single hafnium adatom at an A-type step, with its square microfacet, on Ti(0001) by DFT (PBEsol) => first-neighbor distance to Ti at the foot of the step 2.68 Å, absolute Hirshfeld spin magnetic moment at the base of the step 0.01 μ_B